Calculations on a S substitutional on N in In$_{3}$NAs$_{2}$ (P3m1, trigonal) (1 in 4) with DFT-PBEsol yield an electronic DOS in a window of about ±0.4 eV centered on the Fermi energy of 0.122 states/eV per atom.

With PET-OMAD-S (machine-learned potential), we obtain for a neutral Al vacancy in MoAl12 (Im-3) (26-atom cell, Al-rich) an energy of formation of 1.36 eV.

Calculations on a Br substitutional on Se in ordered CaSe$_{0.5}$Te$_{0.5}$ (R3m, rhombohedral) (25% Br) with DFT-r2SCAN (remark: doubtful) yield a total magnetic moment per cell of 0.437 Bohr magnetons and a highest spin magnetic moment among all atomic sites of 0.015 Bohr magnetons.

Calculations on a (001)-oriented surface of manganese cobalt oxide (Mn$_{2}$CoO$_{3}$) (Immm, orthorhombic) (8.9 Å film) with DFT-PBEsol yield a WF of 3.79 eV.

With PET-MAD-S 1.6 (machine-learned potential), we obtain for the (11-20) surface of TiCu (P-6m2) (6.8 Å film) a surface energy of 1.78 J m-2.

Calculations on a neutral vacant Si site (site 2 of 2) in MgZnSi$_{2}$N$_{4}$ (Pc, monoclinic) (32-atom cell) with DFT-PBE yield a mean radial displacement of the defect's first coordination shell (positive outward) of 0.238 Å and a largest displacement of a host atom of 0.279 Å.

With HSE06@PBE, we obtain for W3MoO12 (P4mm) a calculated largest energy gap near the Fermi level of 1.794 eV and a calculated HOMO-LUMO gap of 1.794 eV.

With DFT-PBEsol, we obtain for the (110) surface of antifluorite K2O (Fm-3m) (4.5 Å film) a valence band maximum below the vacuum level of 2.29 eV.

With DFT-PBE, we obtain for a (110)-oriented surface of metacinnabar (mercury(II) sulfide) (8.3 Å film) an EA of 4.77 eV.

With DFT-PBE, we obtain for SiSn (F-43m) a calculated largest energy gap near the Fermi level of 0.615 eV and a calculated HOMO-LUMO gap of 0.615 eV.

With revPBE+D3(BJ), we obtain for a C substitutional on N (site 2 of 4) in Si$_{2}$GeN$_{4}$ (P2$_{1}$/m, monoclinic) (1 in 16) (remark: doubtful: it includes the strain energy of another functional's geometry) a substitution energy of 3.39 eV.

Calculations on a (11$\bar{2}$0)-oriented surface of yttrium aluminum nitride (YAlN$_{2}$) (R$\bar{3}$m, rhombohedral) (4.8 Å film) with DFT-HSE06 yield a calculated E$_{g}$ of 1.22 eV.

Calculations on Mg4ZnO5 (Immm) with DFT (LDA) yield a Voigt–Reuss–Hill shear modulus of 122.0 GPa, a Young's modulus E in the Hill approximation of 299.0 GPa, a Poisson's ratio ν$_{H}$ in the Hill approximation of 0.226, an aggregate compressional wave velocity V$_{P}$ of 8.818 km s⁻¹ and a S-wave velocity of the polycrystalline material of 5.248 km s⁻¹.

With DFT (LDA), we obtain for the (110) rutile-type silicon(IV) oxide surface (11.9 Å film) an EA of 4.22 eV. When SiO2 (phase not stated) is measured, the electron affinity is 0.9 eV.

Calculations on a freestanding sheet of beta-indium(II) selenide (P6$_{3}$/mmc, hexagonal) (1 layer) with PBE+D3 yield a valence band maximum below the vacuum level of 6.00 eV.

With DFT-PBEsol, we obtain for a neutral Zn vacancy in CdZnO2 (R3m) (28-atom cell) (remark: doubtful: the moment doesn't fit the electron count, so bands are partly filled on this k-mesh) a calculated largest energy gap near the Fermi level of 0.281 eV and a calculated HOMO-LUMO gap of 0.000 eV.